{"formula": "TaRhCo2", "sg": "P4/mmm", "xc": "DFT (PBEsol)", "volume [Å³ per atom]": 12.5}